First-principles data

| Crystal | Symmetry | System | expt. | Method | Remark | Result |
|---|---|---|---|---|---|---|
| ordered Mg0.25Cd0.75S0.375Se0.625 | Cm | (001) in-plane biaxial strain of +1% | - | DFT-PBE | - | directionally averaged hole effective mass (harmonic mean) 0.355 m_0; E(ε) − E(0) 0.965 meV atom⁻¹; mean in-plane stress (negative in compression) 0.654 GPa |
| AuScO2 | P63/mmc | - | - | DFT-PBEsol | - | directionally averaged hole effective mass (harmonic mean) 0.607 m_0 |
| ordered Ge0.375Si0.625 | Cm | +3% strain applied along the [100] axis | - | DFT-PBEsol | doubtful: the gap is so narrow that the bands may be inverted | directionally averaged hole effective mass (harmonic mean) 0.164 m_0 |
| In3GaSe4 | P3m1 | - | - | PBE+D3 | - | directionally averaged hole effective mass (harmonic mean) 0.126 m_0 |
| ZrGeSi2O8 | C2/m | at 4 GPa | - | DFT-PBEsol | - | directionally averaged hole effective mass (harmonic mean) 1.475 m_0 |
| MgCd2S3 | P63mc | (10-10) in-plane biaxial strain of +2% | - | DFT-PBE | - | directionally averaged hole effective mass (harmonic mean) 0.468 m_0; E(ε) − E(0) 4.471 meV atom⁻¹; mean in-plane stress (negative in compression) 1.549 GPa |
| Cs6OCl4 | R-3c | on the lattice of Cs6OBr4 | - | DFT-PBEsol | doubtful | directionally averaged hole effective mass (harmonic mean) 5.960 m_0 |
| Li6SiMoO8 | Pm | +3% equibiaxial strain in (001), other strain components zero | - | DFT-PBE | doubtful | directionally averaged hole effective mass (harmonic mean) 7.779 m_0 |
| ordered K0.5Li0.5HTe | Pm | - | - | DFT-PBE | - | directionally averaged hole effective mass (harmonic mean) 0.798 m_0 |
| ordered Si0.5Ge0.5 | C2/c | at p = 1.5 GPa | - | GFN1-xTB (tight binding) | doubtful: the gap is so narrow that the bands may be inverted | directionally averaged hole effective mass (harmonic mean) 0.182 m_0 |
| NaCl-type copper(I) bromide | - | - | CuBr (F-43m): hole mass 1.4 m_e | GFN1-xTB (tight binding) | doubtful | directionally averaged hole effective mass (harmonic mean) 1.703 m_0 |
| ordered Ga0.75Al0.25P | Cm | - | - | r²SCAN+D3(BJ) | - | directionally averaged hole effective mass (harmonic mean) 0.259 m_0 |
| ordered Ga0.5Al1.5Se3 | Cm | - | - | DFT-PBEsol | - | directionally averaged hole effective mass (harmonic mean) 0.873 m_0 |
| In2AlPAs2 | Imm2 | shear strain of +1.5% between the [010] and [001] directions | - | DFT-PBEsol | - | directionally averaged hole effective mass (harmonic mean) 0.112 m_0; E(ε) − E(0) 0.756 meV atom⁻¹; shear stress σ_s 0.644 GPa |
| ordered In0.5Ga0.5AlO3 | Cm | (010) in-plane biaxial strain of -0.75% | - | DFT-PBEsol | - | directionally averaged hole effective mass (harmonic mean) 3.089 m_0; E(ε) − E(0) 1.464 meV atom⁻¹; mean in-plane stress (negative in compression) -2.583 GPa |
| In2AlP2As | Imm2 | uniaxial ε_[010] = -3%, ε_⊥ = 0 | - | GLLB-SC | - | directionally averaged hole effective mass (harmonic mean) 0.265 m_0 |